Simulation summary

crystal	symmetry	case	functional	result
Ti3Nb2Al2	R-3m	(10-11) surface, 7.6 Å film	LDA	computed energy gap 0.00 eV
(0001)-oriented Mn$_3$Ni surface	P6$_3$/mmc	d$_{slab}$ = 5.9 Å	r²SCAN	avg. NN distance r$_{NN}$ 2.458 angstrom; height difference between the highest and lowest nuclei in the film 4.761 angstrom; shortest interatomic contact 2.446 angstrom